{"compound": "HfF₄(100) plus one HfF₄ unit", "system": "reaction Hf(hfac)2* + 2 F* → HfF2(hfac)2(g) at the added Hf atom (originally bonded to 6 F), 1.52 nm^2 surface supercell", "method": "RPBE//r2SCAN+rVV10", "remark": "not checked against measurements", "ΔE_des of the etch product [eV]": -0.41}
{"compound": "gaseous IrO(OH)", "system": "name: hydroxooxoiridium", "method": "PBE0-D3(BJ)//ωB97X-D3(BJ)", "remark": "not checked against measurements", "vertical ionization potential [eV]": 9.66, "adiabatic ionization potential [eV]": 9.62, "EA_v [eV]": 1.35, "adiabatic electron affinity [eV]": 1.95, "vertical electron detachment energy of the anion [eV]": 2.35}
{"compound": "elementary step CH₂N* → HCN* + H* at the Al/Co-terminated (110) surface of CoAl", "method": "harmonic transition-state theory on rev-vdW-DF2", "remark": "this method missed its lab check on barriers", "log10(k1/s⁻¹), forward step, T = 200 °C": 5.2, "log10(k1/s⁻¹), forward step, T = 300 °C": 6.6, "log10(k1/s⁻¹), forward step, T = 400 °C": 7.7, "log10 of the site-normalized backward rate constant in s⁻¹ at unit coverages, 300 °C": 2.0}
{"compound": "Ge (Fd-3m) with Sb on 3.12% of the Ge sites (1.4×10²¹ cm⁻³)", "system": "periodic array of neutral dopants, at the undoped r2SCAN lattice, no spin-orbit coupling, conduction band edge taken at L", "method": "r²SCAN", "remark": "not checked against measurements", "impurity potential seen by electrons 0.03 eV from EC at a crystal momentum transfer of 1.11 Å⁻¹ (rms matrix element × V_cell) [eV Å³]": 10}
{"compound": "gaseous YCl2(NCO)⁺", "system": "doublet, cation of: dichloro(isocyanato)yttrium", "method": "ωB97X-D3(BJ)", "net Hirshfeld charge on the Y atom [e]": 1.15, "minimum Hirshfeld charge on a single Cl atom [e]": -0.18, "most positive stockholder (Hirshfeld) charge of any Cl atom [e]": -0.06, "Hirshfeld charge on the isocyanato ligand [e]": 0.10, "Hirshfeld spin density on Y": 0.00, "least positive Hirshfeld spin population of any chlorine atom": 0.00}
{"compound": "InAl7N8", "space_group": "Cm", "system": "Ge on In's site, an ordered alloy", "method": "r²SCAN", "d_min(Ge–N), q = +1 [angstrom]": 1.88, "off-center displacement of Ge (charge state +1) [angstrom]": 0.02}
{"compound": "Sr₅Al₉", "space_group": "R3̄m", "system": "relaxed using the r2SCAN functional", "method": "LAK + Boltzmann transport with a constant relaxation time", "remark": "the same calculation in r2SCAN missed its lab check on Hall coefficients for a constant mean free path; so anisotropic that a polycrystal's value can lie far from the mean", "ordinary Hall coefficient R0 at 295 K in a weak field parallel to a (negative for electron-like carriers) [×10⁻¹⁰ m³/C]": 6.36, "ordinary weak-field Hall coefficient at 295 K with the field along the c axis (negative for electron-like carriers) [×10⁻¹⁰ m³/C]": 5.22, "directional mean of the ordinary Hall coefficient for ωcτ ≪ 1 at 295 K (RH < 0 for electrons) [×10⁻¹⁰ m³/C]": 5.98}
{"compound": "aqueous equilibrium [Cu(SO4)(H2O)3]⁻ ⇌ [Cu(SO4)(OH)]²⁻ + 2 H2O + H⁺", "system": "ligand, in any protonation state: sulfate", "method": "ωB97M-V/C-PCM//B3LYP-D4 with no outer waters and a literature proton hydration energy", "remark": "the same calculation in ωB97M-V/SMD missed its lab check", "pKa (25 °C)": 9.9}
{"compound": "amorphous oxide with a metal composition of In:Ga:Zn = 2:1:1", "system": "O atom (bonded to 4 In at 2.16 to 2.22 Å), melt-quench model no. 3, without defects", "method": "LAK on r2SCAN geometries", "remark": "such values missed their lab check; a learned potential made the glass", "¹⁷O quadrupolar coupling constant C_Q [MHz]": -1.17}
{"compound": "CoSi₂ (cobalt disilicide)", "space_group": "Fm3̄m", "system": "Si_Co–Co_i complex, energetically most favorable configuration among those sampled", "method": "RPBE + dilute-defect thermodynamics", "remark": "not checked against measurements", "Arrhenius formation energy at 300 °C at exact stoichiometry [eV]": 1.27, "Arrhenius formation energy at 300 °C in Co-rich material (0.2 at.% excess Co) [eV]": 1.58, "Arrhenius formation energy at 300 °C in Si-rich material (0.2 at.% excess Si) [eV]": 1.09}
{"compound": "(001)-stacked superlattice of perovskite-structured SrTiO₃ and LaAlO₃", "system": "period: 3 + 1 cation planes, stress: zero, space group: P4bm", "method": "GGA-PBEsol", "remark": "not checked against measurements", "lowest optical phonon frequency ω(Γ) for the 40-atom cell with no LO-TO correction [1/cm]": 44, "highest optic-mode wavenumber at the Brillouin-zone centre (cell of 40 atoms, LO–TO splitting omitted) [1/cm]": 828}
{"compound": "Al-O bond breaking by OH⁻(aq) in Al₂O₃ modeled as an Al(OH)₂(H₂O)-OAl(OH)₂(H₂O) cluster", "system": "hydrolytic pathway, 1 M etchant, 3 added explicit waters", "method": "DLPNO-CCSD(T)/CBS//B3LYP-D4 plus ωB97M-V/SMD solvation", "remark": "this method missed its lab check; includes the metal's uptake of water; the metal may hold too few waters; forms with a further bridge, which can be much lower, were left out", "reactant-complex free energy at 25 °C, referenced to the free reactants [kJ/mol]": -60.5, "relative Gibbs free energy of the Al–O cleavage TS at 25 °C (separated reactants = 0) [kJ/mol]": -28.3, "Gibbs free energy of the product complex relative to the separated reactants at 25 °C [kJ/mol]": -46.3}
{"compound": "ZnSe (zinc monoselenide)", "space_group": "F4̄3m", "system": "intrinsic stacking fault (ISF) on (111)", "method": "r²SCAN", "normal displacement across the fault (positive for expansion) [angstrom]": 0.024, "fault-induced potential step ΔV (electron potential energy), crossing towards the cation face [eV]": 0.013}
{"compound": "EI fragmentation Pd(CO)₂ + e⁻ → [CO]⁺ + Pd(CO) + 2e⁻ (gas phase)", "method": "B2GP-PLYP-D3(BJ)//ωB97X-D3(BJ)", "remark": "not checked against measurements", "thermochemical threshold at 0 K [eV]": 15.54}
{"compound": "organosilicate glass (SiCOH) with two methyl groups to three Si (modelled as Si27C18O45H54)", "system": "reaction Si-O + H2 → Si-H + H-O of one molecule with one Si-O bond, at one 1.64 Å bond picked for a low transition state, with the attacked Si bonded to 3 O and 1 C, and the leaving O to 2 Si at an angle of 127° to the bond", "method": "PBE0-D3(BJ) on r2SCAN+rVV10 geometries", "remark": "the glass is a bond-switching model", "theoretical HOMO–LUMO gap at Γ of the initial molecule-free cell [eV]": 7.88, "theoretical HOMO–LUMO gap of the reactant-complex cell at Γ [eV]": 7.95, "theoretical zone-center band gap of the transition-state supercell [eV]": 7.11, "theoretical supercell band gap at Γ in the product state [eV]": 7.83}
{"compound": "perovskite polymorph of SrTiO₃", "system": "(111) film clamped to the lattice of LaNiO3, space group C2/m, pseudocubic axes a ≤ b ≤ c", "method": "GGA-PBEsol", "remark": "not checked against measurements", "lattice parameter along the a axis [angstrom]": 3.839, "unit-cell edge length b [angstrom]": 3.855, "c [angstrom]": 3.855, "V per formula unit [Å3]": 56.99, "avg. ∠M–X–M (X = anion linking MX₆ octahedra) [°]": 169.2, "maximum lattice angle deviation from 90° [°]": 1.8}
{"compound": "amorphous In-Zn oxide (In:Zn = 1:1)", "system": "In atom (bonded to 5 O and 1 H; to 5 O without the defect; 2.36 Å from the defect) at an O vacancy holding one H (charge +1; as H on metal; the missing O was bonded to 4 In; nearest metals In at 2.1 Å, In at 2.2 Å, In at 2.2 Å, In at 2.4 Å and Zn at 3.5 Å)", "method": "r²SCAN", "remark": "such values missed their lab check, which had only other elements; a learned potential made the glass", "C_Q(¹¹⁵In) [MHz]": 159, "asymmetry parameter of the nuclear quadrupole interaction": 0.48}
{"compound": "substitutional chlorine impurity (Cl_O) in low-density (4.75 g cm⁻³) amorphous InGaZnO₄", "system": "where the removed O had bonds to Ga (1.88 Å), Zn (2.01 Å) and In (2.26 and 2.45 Å)", "method": "DD-PBE0", "remark": "a learned potential made the glass; not checked against measurements; one site in one model", "(+/-) thermodynamic transition level below the conduction band edge [eV]": 0.62}
{"compound": "CHCHCHCHCH(a) → CHCHCHCHC(a) + H(a) on the Ru(101̄1) facet", "method": "RPBE//rev-vdW-DF2", "remark": "not checked against measurements", "reaction energy relative to isolated adsorbed species, without coadsorbate interactions [eV]": -0.63}
{"compound": "S substituting for Al at the Σ11 (113)[1-10] symmetric tilt grain boundary in L12 Al3Sc", "system": "areal solute density 0.9 atoms/nm²", "method": "r²SCAN", "remark": "not checked against measurements", "segregation energy at the most favorable site relative to the corresponding bulk Al₃Sc site, negative if segregating [eV]": -1.01}
{"compound": "single adsorbed Mo atom on Mo(110) surface-alloyed with In to 25% of the top layer", "method": "GGA-PBEsol", "remark": "the same calculation in r2SCAN+rVV10 missed its lab check on metal adatoms; the added element's arrangement is assumed", "adatom adsorption energy, E_ads = E(slab+atom) − E(slab) − E(atom) [eV]": -5.650}
{"compound": "a-Si₃N₄ with 4.3 NH₂/nm² and 4.3 NH/nm²", "system": "surface N atom (bonded to 2 H and Si, and to C of the adsorbate; 1.1 Å below the adsorbate-free surface's top heavy atom) beside reacted benzaldehyde (inserted into a surface Si-N bond), 0.86 nm⁻² coverage", "method": "r2SCAN+rVV10", "remark": "one small patch, and a learned potential made the glass; the surface is metastable, as it has a lower form; other products may be lower", "interatomic distance between bonded N and H atoms [angstrom]": 1.02, "interatomic distance between bonded N and Si atoms [angstrom]": 2.13, "bond length between surface N and adsorbate C [angstrom]": 1.47}
{"compound": "substitutional Al on the Ru site at the Σ5(310)[001] symmetric tilt grain boundary of CsCl-type RuAl", "system": "areal solute density 1.18 atoms/nm²", "method": "r²SCAN", "shortest aluminum-ruthenium distance [angstrom]": 2.43, "shortest Al-Al contact [angstrom]": 2.48, "normal expansion relative to the clean grain boundary [angstrom]": 0.02}
{"compound": "methylated amorphous SiO2 (a model of SiOCH), with 2.8 Si-CH3 and 1.4 OH per nm²", "system": "reaction O-H* + CoCp2 → O-Co(C5H5)* + CpH (CoCp2 = bis(cyclopentadienyl)cobalt), 1.45 nm² cell", "method": "HSE06-D3(BJ)//r2SCAN+rVV10", "remark": "r2SCAN+rVV10 missed its lab check on barriers; a spin crossing wasn't calculated; its electronic state is in doubt; one patch of a glass that a learned potential made; the slab may have a lower form", "activation barrier from the adsorbed state [eV]": 1.10, "ΔETS (vs. separated reactants) [eV]": 0.36}